DFT results

r2SCAN+rVV10 run on Ga11ZnCo4 (P2/m) finished: degree of elongation of the equilibrium particle shape = 1.05, flatness of the minimum-surface-energy crystal shape = 1.036, weighted surface energy of the Wulff shape = 1.43 J m⁻², nanoparticle formation energy (size 5 nm) = -0.023 eV/atom, Wadell sphericity of the Wulff polyhedron = 0.94
r2SCAN+rVV10 run on Sc3GeTe2 (Immm) finished: degree of elongation of the equilibrium particle shape = 1.16, flatness of the minimum-surface-energy crystal shape = 1.091, surface area fraction of the dominant form on the equilibrium crystal shape = 36 %, weighted surface energy of the Wulff shape = 0.73 J m⁻², nanoparticle formation energy (size 5 nm) = -1.109 eV/atom, Wadell sphericity of the Wulff polyhedron = 0.84